Calculated properties

Task: estimate the HSE06 hybrid DFT result for a nickel substitutional on tin (Ni_Sn) in amorphous SnO (atomic ratio Sn:O = 33.3:66.7) (remark: this method missed its lab check; a learned potential made the glass).
Answer: σ of the vertical level E − EV over sites, q = -2 → -1 0.43 eV

Q: What does HSE06 hybrid DFT give for a tellurium substitutional on aluminum (Te_Al) in amorphous AlN (atomic ratio Al:N = 50:50) (remark: this method missed its lab check in oxides; a learned potential made the glass)?
A: The σ of the vertical level E − EV over sites, q = +3 → +2 is 0.85 eV.

Task: estimate the HSE06 hybrid DFT result for a cobalt substitutional on niobium (Co_Nb) in amorphous NbO (atomic ratio Nb:O = 28.6:71.4) (remark: this method missed its lab check; a learned potential made the glass).
Answer: σ of the vertical level E − EV over sites, q = -2 → -3 0.35 eV and σ of the vertical level E − EV over sites, q = -3 → -2 0.27 eV

Task: estimate the HSE06 hybrid DFT result for a nickel interstitial (Ni_i) in amorphous InO (atomic ratio In:O = 40:60) (remark: this method missed its lab check; a learned potential made the glass; only 2 of 6 sites gave a value).
Answer: σ of the vertical level E − EV over sites, q = +4 → +3 0.45 eV

Q: What does HSE06 hybrid DFT give for a nickel substitutional on silicon (Ni_Si) in amorphous SiO (atomic ratio Si:O = 33.3:66.7) (remark: this method missed its lab check; a learned potential made the glass; HSE06 spreads holes too much in silica)?
A: The σ of the vertical level E − EV over sites, q = +1 → 0 is 0.56 eV and the σ of the vertical level E − EV over sites, q = 0 → -1 is 1.52 eV.

Q: What does HSE06 hybrid DFT give for a silver substitutional on silicon (Ag_Si) in amorphous SiNO (atomic ratio Si:N:O = 40:40:20) (remark: this method missed its lab check in oxides; a learned potential made the glass; only 2 of 6 sites gave a value)?
A: The σ of the vertical level E − EV over sites, q = 0 → -1 is 0.58 eV.

Task: estimate the HSE06 hybrid DFT result for interstitial Cl in amorphous Zr2Al2O7 (remark: this method missed its lab check; a learned potential made the glass; only 2 of 6 sites gave a value).
Answer: σ of the vertical level E − EV over sites, q = 0 → +1 0.02 eV